ScMgInGa [Pmmm]
functional: r2SCAN
unscreened free-electron (Drude) plasma energy: 5.23 eV
minimum unscreened plasma energy over polarizations: 5.14 eV
lowest bulk plasmon energy: 13.18 eV
Q_LSP (−ε′/ε″) at 633 nm: 0.14
fraction of incident sunlight absorbed by an opaque specimen: 39 %
visible light transmission (VLT) through a 10 nm film: 15 %

Y3RuAu2 [P4/mmm]
functional: r2SCAN
unscreened free-electron (Drude) plasma energy: 4.95 eV
minimum unscreened plasma energy over polarizations: 4.87 eV
lowest bulk plasmon energy: 11.54 eV
Q_LSP (−ε′/ε″) at 633 nm: 0.15
fraction of incident sunlight absorbed by an opaque specimen: 41 %
visible light transmission (VLT) through a 10 nm film: 35 %

CrRhO4 [Cmmm]
functional: r²SCAN+U
unscreened free-electron (Drude) plasma energy: 2.24 eV
minimum unscreened plasma energy over polarizations: 2.15 eV
lowest bulk plasmon energy: 10.35 eV
fraction of incident sunlight absorbed by an opaque specimen: 67 %
visible light transmission (VLT) through a 10 nm film: 70 %
energy width ΔE of the hyperbolic window: 0.00 eV

LaRhCuSn2 [P4/nmm]
functional: r2SCAN
unscreened free-electron (Drude) plasma energy: 4.10 eV
minimum unscreened plasma energy over polarizations: 3.90 eV
lowest bulk plasmon energy: 13.04 eV
Q_LSP (−ε′/ε″) at 633 nm: 0.11
fraction of incident sunlight absorbed by an opaque specimen: 42 %
visible light transmission (VLT) through a 10 nm film: 26 %

Zn2Ga3 [P-3m1]
functional: r2SCAN
unscreened free-electron (Drude) plasma energy: 9.85 eV
minimum unscreened plasma energy over polarizations: 9.03 eV
lowest bulk plasmon energy: 13.11 eV
Q_LSP (−ε′/ε″) at 633 nm: 1.8
fraction of incident sunlight absorbed by an opaque specimen: 13 %
visible light transmission (VLT) through a 10 nm film: 13 %

CaPd12B4 [Im-3]
functional: r2SCAN
unscreened free-electron (Drude) plasma energy: 2.91 eV
Q_LSP (−ε′/ε″) at 633 nm: 0.20
fraction of incident sunlight absorbed by an opaque specimen: 44 %
visible light transmission (VLT) through a 10 nm film: 28 %
average imaginary part of the interband relative permittivity (800–2500 nm): 33

Mn3Zn5 [Cmmm]
functional: r2SCAN
unscreened free-electron (Drude) plasma energy: 4.23 eV
minimum unscreened plasma energy over polarizations: 3.49 eV
lowest bulk plasmon energy: 13.81 eV
Q_LSP (−ε′/ε″) at 633 nm: 0.26
fraction of incident sunlight absorbed by an opaque specimen: 39 %
visible light transmission (VLT) through a 10 nm film: 21 %

CaAuGa [Imm2]
functional: r2SCAN
unscreened free-electron (Drude) plasma energy: 4.14 eV
minimum unscreened plasma energy over polarizations: 2.59 eV
lowest bulk plasmon energy: 12.26 eV
Q_LSP (−ε′/ε″) at 633 nm: 0.15
fraction of incident sunlight absorbed by an opaque specimen: 41 %
visible light transmission (VLT) through a 10 nm film: 25 %